We ran r²SCAN+rVV10 on a surface N atom (bonded to H and 2 Si, and to W of the adsorbate; 0.7 Å below the adsorbate-free surface's top heavy atom) beside intact adsorbed WF6 on amorphous Si3N4 surface with F and NH densities of 4.3 and 4.3 nm⁻², respectively (coverage 0.86 per nm²) (remark: one small patch, and a learned potential made the glass; the surface is metastable, as it has a lower form; at best metastable, as a reacted form is lower) and found that its bond length N-H is 1.02 Å, its shortest bond length N-Si is 1.80 Å, its longest bond length N-Si is 1.82 Å and its bond length N-W (to the adsorbate) is 2.28 Å.

When an ordered monolayer of the phosphonic acid C18H39O3P (R-PO(OH)2 → RPO3H* + H*, R = octadecyl, H* on a surface anion) on alpha-phase Al2O3 with a clean exposed (1-102) plane (2.74 molecules per nm², 2 per cell) is calculated with rev-vdW-DF2 (remark: this kind of calculation missed its lab check; such changes were mostly too negative; protons moved, so the layer isn't quite the equation's product), the change in work function on coating (the step in the vacuum level, with no band bending) is -0.32 eV.

When perovskite CaTiO3 with 2 Nd for Ca and 1 Ca vacancy in 8 formula units (lowest arrangement found, stress-free, space group Pmm2, pseudocubic axes a ≤ b ≤ c, single domain at 0 K and fixed strain) is calculated with LDA (remark: the same calculation in r2SCAN+rVV10 missed its lab check; the perovskite cell's tilts and polarity may come from its cation order; the cell is polar, so this may be a frozen ferroelectric's response; r2SCAN+rVV10 overestimates undoped CaTiO3's permittivity), the permittivity between fields of ±1 MV/cm (along a) is 118, the polarization induced by 1 MV/cm (along a) is 10.33 μC/cm² and the energy density stored at 1 MV/cm (along a) is 4.59 J/cm³.

When CO adsorbed on Al/Ru-terminated RuAl(110) (1.01 nm² cell) is calculated with rev-vdW-DF2 (remark: not checked against measurements), the mean adsorption energy per adsorbate (negative if bound) (11.8 per nm²) is -1.77 eV and the mean adsorption energy per adsorbate (negative if bound) (12.8 per nm²) is -1.62 eV.

When the recoil ejection of Cu from the surface of Cu(100), with half a layer of Cl in fourfold hollows (c(2×2)) (kick along the outward normal to the Cu atom, which has 8 Cu-Cu and 2 Cu-Cl bonds to the surface and lies 1.66 Å below the highest atom, 1.01 nm² cell at 0 K) is calculated with RPBE on r²SCAN geometries (remark: the same calculation in r2SCAN missed its lab check on differences between elements' cohesive energies), the frozen-atom removal energy (to take neutral Cu far away with every atom frozen) is 2.87 eV.

We ran LAK with a full core hole on r²SCAN geometries on an O atom (neighbours Zn at 1.92 Å (which has 4 O), Zn at 1.97 Å (4 O), Zn at 1.99 Å (4 O), In at 2.22 Å (6 O); 3.55 Å from the defect) at an O vacancy (charge 0; the missing O was bonded to 4 Zn; nearest metals Zn at 1.6 Å, Zn at 1.7 Å, Zn at 1.8 Å, Zn at 2.4 Å and Zn at 3.4 Å) in In-Zn-O in the amorphous phase (In:Zn at. ratio 1:2) (remark: such values missed their lab check; a learned potential made the glass) and found that its shift of the onset of the O K-edge absorption (relative to the same atom without the defect) is 0.02 eV and its shift of the centroid of the O K-edge absorption (relative to the same atom without the defect) is 0.08 eV.

We ran PBE0-D3(BJ)//ωB97X-D3(BJ) on an intermediate in the gas-phase ligand-exchange reaction TaHBr4 + BH3 → TaH2Br3 + BH2Br (singlet, with both the old and the new bonds) (remark: not checked against measurements) and found that its enthalpy at 298 K relative to the separated reactants is -89.3 kJ/mol.

When the C(Si)-Fe(i) associate in Si (net spin 3 μB at charge +1 and 2 μB at charge 0, in a metastable form at charge +1) is calculated with r²SCAN + one-dimensional multiphonon theory with HSE06 coupling (remark: the pair isn't bound at some charges; from an extrapolated curve; other routes probably dominate; such values missed their lab check badly, and real capture can be far faster), the direct multiphonon capture cross-section at 300 K (electron capture at charge +1) is 1.3e-19 cm².

We ran PBEsol on the isolated Ta adatom on Hf(0001) at an A step (square microfacet) (remark: functionals disagree on its spin) and found that its energy at the step's foot relative to the terrace is -1.377 eV.

When the N(C)-Sn(C) associate in C (No. 227) (charge 0, spin 1/2, about Cs symmetry, nucleus: N with 2 C at 1.41 Å and 1 Sn at 1.85 Å, part of the defect, 2.01 Å from the atom with the most spin) is calculated with HSE06, the principal ¹⁴N hyperfine value (smallest in size) is 119 MHz, the principal ¹⁴N hyperfine value (middle in size) is 120 MHz, the principal ¹⁴N hyperfine value (largest in size) is 150 MHz and the core-polarization part of the isotropic ¹⁴N hyperfine coupling is -7.92 MHz.

When VSi2 (No. 180) (C40 structure, in tension along [10-10], other stresses relaxed) is calculated with r2SCAN, the transverse strain (along [-12-10], at 1% tensile strain) is -0.1 %, the transverse strain (along [-12-10], at 2.5% tensile strain) is -0.3 %, the transverse strain (along [-12-10], at 5% tensile strain) is -0.6 %, the transverse strain (along [-12-10], at 7.5% tensile strain) is -0.9 %, the transverse strain (along [-12-10], at 10% tensile strain) is -1.3 % and the transverse strain (along [-12-10], at 12.5% tensile strain) is -1.5 %.

When the Al(Si)-B(Si) associate in hafnon (HfSiO4) (charge -1, spin 1/2, about Cs symmetry, nucleus: B with 4 O at 1.45 to 1.62 Å, part of the defect, 1.62 Å from the atom with the most spin) is calculated with HSE06 (remark: in a test radical the isotropic part was over 25% off the all-electron value), the isotropic ¹¹B hyperfine coupling a is -13.7 MHz and the axial ¹¹B hyperfine coupling b (A∥ = a + 2b) is 2.88 MHz.

When an O atom (bonded to 1 In, 1 Ga and 1 Zn at 1.88 to 2.12 Å) in a-In–Ga–Zn–O with cation ratio In:Ga:Zn = 4:1:1 (defect-free, quenched sample 7) is calculated with LAK on r²SCAN geometries (remark: such values missed their lab check; a learned potential made the glass), the quadrupole coupling C_Q of ¹⁷O is 3.19 MHz.

We ran r²SCAN+rVV10 on the etch step (*Ge)2(*GeF)GeF + F2(g) → (*Ge)(*GeF)GeF2 + *GeF (F2 breaking the Ge-Ge back bond) on Ge(100)-2×1 with the dangling bond of every dimer atom saturated by one F (1.28 nm² cell) (remark: not checked against measurements) and found that its adsorption energy before reaction (negative if bound) is -0.27 eV and its reaction energy (from the separated reactants to the product) is -5.81 eV.

We ran PBEsol ΔSCF on r²SCAN+rVV10 geometries on an N atom (in C10H26HfN3; bonded to H, C and Hf; accepting an H bond from O) of the adsorbed product of the step O-Hf(NEt2)3* → O-Hf(NHEt)(NEt2)2* + CH2=CH2 (earlier: Hf(NEt2)4 binds at O-H and loses NEt2 as HNEt2) on α-cristobalite SiO2(101) with 4.9 Q³ silanols/nm² (coverage 0.61 per nm²) (remark: not checked against measurements; the product may have lower forms) and found that its core-level N 1s binding-energy shift (relative to N bonded to 2 C and Hf in gaseous Hf(NEt2)4) is 0.46 eV.

We ran r2SCAN on a Fe(Hf) center in ferroelectric orthorhombic HfO2 (remark: this charge state isn't settled) and found that its local moment on the Fe atom (charge +1, in its PAW sphere) is 2.58 μB, its local moment on the Fe atom (charge 0, in its PAW sphere) is 3.43 μB, its local moment on the Fe atom (charge -1, in its PAW sphere) is 4.12 μB, its local moment on the Fe atom (charge -2, in its PAW sphere) is 3.65 μB, its local moment on the Fe atom (charge -3, in its PAW sphere) is 3.15 μB and its local moment on the Fe atom (charge -4, in its PAW sphere) is 2.62 μB.

We ran PBEsol on r²SCAN geometries on vacancy-mediated tantalum diffusion in WC (No. 187) (on W's site, paired with a vacancy of W, rich limits set by the pure elements or spontaneous vacancies, ignoring other compounds) (remark: the same calculation in r2SCAN missed its lab check; diffusion in real samples may be far faster) and found that its activation energy of diffusion with equilibrium vacancies (W-rich) is 10.55 eV and its activation energy of diffusion with equilibrium vacancies (C-rich) is 10.06 eV.

When yttrium in place of an tantalum atom in amorphous TaB2 (mean over sites) is calculated with PBEsol on r²SCAN geometries (remark: not checked against measurements; a learned potential made the glass), the substitution energy (against bulk Y and bulk Ta) is 0.40 eV.

We ran HSE06 on a Zn(Si) center in zinc blende Si0.5Ge0.5 (No. 216) (an ordered alloy, charge 0, spin 1, about C3v symmetry, nucleus: Si with 4 Ge at 2.37 to 2.41 Å, 2.37 Å from the atom with the most spin, mean of 3 alike) (remark: probably depends on the cell's size) and found that its net spin on the atom (in its Voronoi cell) is 0.011 electrons, its net s spin on the atom (in its PAW sphere) is -0.001 electrons, its net p spin on the atom (in its PAW sphere) is 0.003 electrons and its net d spin on the atom (in its PAW sphere) is 0.002 electrons.

We ran HSE06 on an Os(In) center in bixbyite In2O3 (charge +1, spin 1, on the In site with 6 O at a mean 2.18 Å, about Ci symmetry, nucleus: In with 6 O at 2.12 to 2.22 Å, 3.83 Å from the atom with the most spin, mean of 4 alike) (remark: rough, as it's sensitive to the k-mesh; the isotropic part lacks core polarization) and found that its principal ¹¹⁵In hyperfine value (smallest in size) is 6.05 MHz, its principal ¹¹⁵In hyperfine value (middle in size) is 6.24 MHz and its principal ¹¹⁵In hyperfine value (largest in size) is 7.74 MHz.

We ran r2SCAN on an In atom (bonded to 5 O; to 6 O without the defect; 2.34 Å from the defect) at an O vacancy (charge 0; the missing O was bonded to 3 In and 1 Zn; nearest metals In at 2.2 Å, In at 2.3 Å, Zn at 2.4 Å, Zn at 3.2 Å and Zn at 3.2 Å) in a-In–Ga–Zn–O with cation ratio In:Ga:Zn = 2:1:3 (remark: such values missed their lab check, which had only other elements; a learned potential made the glass; it may ionize in a larger cell; includes a lasting rearrangement of the glass) and found that its quadrupole coupling C_Q of ¹¹⁵In is -237 MHz and its field-gradient asymmetry η is 0.66.

When a periodic anatase TiO2/GeO2 (001) heterostructure (5 and 1 cation planes in turn, stress-free, space group I-4m2) is calculated with r²SCAN+rVV10 (remark: not checked against measurements), the share of O in the valence band edge is 0.94, the share of Ti in the valence band edge is 0.06 and the share of Ti in the conduction band edge is 0.98.

When gaseous ZnEt(iPr) (name: ethyl(isopropyl)zinc) is calculated with G0W0@ωB97X-D3(BJ)//ωB97X-D3(BJ) (remark: not checked against measurements), the binding energy of occupied level 8 (counted from the highest, with levels of like energy grouped) is 14.2 eV, the binding energy of occupied level 9 (counted from the highest, with levels of like energy grouped) is 14.7 eV, the binding energy of occupied level 10 (counted from the highest, with levels of like energy grouped) is 15.0 eV, the binding energy of occupied level 11 (counted from the highest, with levels of like energy grouped) is 16.3 eV, the binding energy of occupied level 12 (counted from the highest, with levels of like energy grouped) is 16.5 eV and the binding energy of occupied level 13 (counted from the highest, with levels of like energy grouped) is 18.8 eV.

When an In atom (bonded to 6 O; 3.52 Å from the defect) at an O vacancy with one H 3.9 Å away (charge -1; as H on metal; the missing O was bonded to 1 In, 2 Ga and 1 Zn; the metals nearest to the vacant site are Ga at 1.8 Å, In at 2.0 Å, In at 2.2 Å, Zn at 2.5 Å and In at 3.2 Å) in a-In–Ga–Zn–O with cation ratio In:Ga:Zn = 1:2:1 is calculated with r2SCAN (remark: such values missed their lab check, which had only other elements; a learned potential made the glass; the structure isn't a minimum in HSE06; metals trap two of the electrons, and in HSE06 such forms are almost never as stable as charge +1), the quadrupole coupling C_Q of ¹¹⁵In is -410 MHz and the field-gradient asymmetry η is 0.59.